Simulation summary

Calculations on a single W adatom on Mo(110) with Al in a quarter of its top layer with r2SCAN+rVV10 (remark: the added element's arrangement is assumed) yield a minimum adatom–Mo distance at the TS of the lowest-barrier hop of 2.27 Å, a saddle-point height over the outermost atom of the clean surface, lowest-energy hopping path of 1.68 Å, a q_Bader at the saddle point of the easiest hop of -0.68 e and an adatom spin moment magnitude (Hirshfeld) at the lowest-barrier hopping saddle point of 0.79 μB.
Calculations on an extra Al atom in porous organosilicate glass (SiCOH) with two methyl groups to three Si (charge 0, mean over cells) with DFT-r2SCAN (remark: the glass is a bond-switching model) yield a Bader charge of Al at the migration saddle point of 1.12 e, a total magnetic moment at the transition state of migration of 1 μB, a nearest-neighbour distance of Al at the migration saddle point of 1.84 Å and a glass strain energy at the top of the migration barrier of 4.85 eV.
Calculations on a Cl atom (in Cl3H3MoN2; bonded to Mo; accepting 2 H bonds from O) of the adsorbed product of the step O-MoCl4* + N2H4 → O-MoCl3(NHNH2)* + HCl (earlier: MoCl5 binds at O-H and loses Cl as HCl) on α-cristobalite SiO2(101) with 4.9 single silanols per nm² (coverage 0.61 per nm²) with HSE06 ΔSCF on r2SCAN+rVV10 geometries (remark: not checked against measurements; the product may have lower forms) yield a Cl 2p3/2 core-level shift (CLS) from the line of Cl bound to H in gas-phase HCl of -3.30 eV.
Calculations on Nb_i in c-Si (spin magnetic moments of 2 and 1 μB in charge states +1 and 0, respectively) with DFT-r2SCAN (remark: such values missed their lab check) yield a Franck–Condon energy E_FC in final charge state +1, from the ground-state geometry of initial charge state 0 of 0.07 eV, a S_HR in charge state +1, from the geometry of charge state 0 of 2.7, an accepting-mode phonon energy ħΩ for charge state +1, along the +1/0 configuration coordinate of 24 meV, a Franck–Condon energy E_FC in final charge state 0, from the ground-state geometry of initial charge state +1 of 0.07 eV, a S_HR in charge state 0, from the geometry of charge state +1 of 2.7 and an accepting-mode phonon energy ħΩ for charge state 0, along the +1/0 configuration coordinate of 25 meV.
With PBE0-D3(BJ)//ωB97X-D3(BJ), we obtain for the gas-phase dissociative electron attachment e⁻ + CH2=CMeCOOMe → CH3OC(O)CCH2⁻ + CH3 (parent molecule: methyl methacrylate) (remark: not checked against measurements) a thermodynamic threshold energy at 0 K of 2.63 eV.
Calculations on the reaction Co(tmeda)* → Co* + tmeda* on Si-terminated CoSi2(111) (tmeda: tetramethylethylenediamine) with optB88-vdW//rev-vdW-DF2 (remark: the same calculation in rev-vdW-DF2 missed its lab check) yield an activation energy from the adsorbed reactant of 0.60 eV.
With r2SCAN on r2SCAN+rVV10 geometries, we obtain for an O atom (bonded to H and C, and to Hf of the surface; donating an H bond to O) of intact adsorbed acetylacetone (enol) on OH-terminated m-HfO2(-111) (terminal OH: 2.3 nm⁻², bridging OH: 2.3 nm⁻²) (coverage 0.76 × 10¹⁴ cm⁻²) (remark: at best metastable, as a reacted form is lower; a bond of the surface opens) a Bader charge on O in the ground state of -1.25 e, an O Bader charge (core-hole state, incl. hole charge) of -0.80 e and an extra electrons in the adsorbate's Bader volumes with the core hole relative to the ground state (overestimate of charge transfer) of 0.26.
Calculations on gaseous SnMeBr2 (name: dibromo(methyl)tin) with r2SCAN-D4//ωB97X-D3(BJ) (remark: not checked against measurements) yield a VIE of 8.40 eV, an adiabatic ionization energy (AIE) of 7.65 eV, an electron affinity at the fixed neutral geometry of 2.32 eV, an electron affinity E(optimized neutral) − E(optimized anion) of 3.05 eV and a vertical detachment energy of the anion of 3.37 eV.
With HSE06 on r2SCAN geometries, we obtain for a Zn atom (bonded to 4 O; 2.67 Å from the defect) at an O vacancy holding one H (charge +1; as H on metal; the missing O was bonded to 1 In, 1 Ga and 1 Zn; nearest metals Ga at 2.0 Å, In at 2.1 Å, Zn at 2.7 Å, In at 3.1 Å and Ga at 3.4 Å) in a-InGaZnO4 (cooling rate 270 K/ps) (remark: such values missed their lab check; a learned potential made the glass; the sign means little, as η is near 1) a ⁶⁷Zn quadrupole coupling constant (C_Q) of -28.0 MHz.
With LAK + defect scattering theory, we obtain for V_Rh in RhSi (Pnma) (remark: not checked against measurements; only the initial slope, as a whole at.% may add far less) a Tr(Δρ_0)/(3c) (c → 0) of 91.4 μΩ cm per at.%.
With r2SCAN with a full core hole, we obtain for an O atom (of a hydroxyl; neighbours Zn at 1.98 Å (which has 5 O), In at 2.06 Å (5 O); H at 0.985 Å; 0.98 Å from the defect) at interstitial H (charge +1; as a hydroxyl; nearest metals Zn at 2.5 Å, In at 2.5 Å, In at 2.6 Å, Ga at 2.7 Å and In at 3.1 Å) in amorphous In-Ga-Zn-O (In:Ga:Zn = 2:1:1) (smeared by 1 eV, energy axis anchored to the peak position measured for ZnO) (remark: such values missed their lab check; a learned potential made the glass) an E_onset (O K-edge, σ = 0.25 Mb) of 532.90 eV, an O K-edge XAS centroid (528–548 eV) of 539.57 eV, a X-ray absorption peak energy E_p (O K edge, 1st of 2 peaks) of 538.4 eV and an energy of the 2nd of 2 maxima in the oxygen K-edge X-ray absorption spectrum of 541.7 eV.
With r2SCAN+rVV10, we obtain for polar orthorhombic ZrO2 whose cation sites are 3.12% Al and 3.12% Sc, with 1.56% of the O sites vacant to compensate (0 GPa, one Zr30AlScO63 quasirandom supercell, spatially uniform +P to −P switching, tetragonal pathway) (remark: this method missed its lab check; real films switch at far lower fields) an E_c (intrinsic, max. path slope, forward) of 7.7 MV/cm and an intrinsic E_c from the steepest slope of the path (backward) of 5.1 MV/cm.
With optB88-vdW//rev-vdW-DF2, we obtain for AlH(CH3)2 on Al-terminated Al3Ta(110) (remark: the same calculation in rev-vdW-DF2 missed its lab check) a chemisorption or physisorption energy (negative if bound) of -1.65 eV and a ΔE_f (vs. Al(s), CH4(g), H2(g)) of -0.04 eV.
Calculations on atomic P adsorbed on Si-terminated tetragonal MoSi2(112) with r2SCAN+rVV10//rev-vdW-DF2 (remark: the same calculation in rev-vdW-DF2 missed its lab check; the surface itself rearranges) yield a reaction energy of formation from gaseous PH3 and gaseous H2 of -1.16 eV.
Calculations on TiN (Fm-3m) (under equibiaxial tensile strain in the (110) plane, relaxed along the normal) with DFT-r2SCAN (remark: run without spin, though a magnetic state lies lower at the highest stress) yield a lowest normal-mode frequency of a small supercell at biaxial strain ε = 8% (centre-of-mass translations omitted, negative for an unstable mode) of -0.73 THz.
Calculations on the (101) twin boundary of monoclinic ZrO2 with DFT-r2SCAN (remark: from thin grains and few k-points, so it can be tenths of an eV off; a lower structure may exist) yield a highest occupied level relative to the bulk valence band maximum of -0.03 eV and a lowest unoccupied level minus the bulk CBM of 0.16 eV.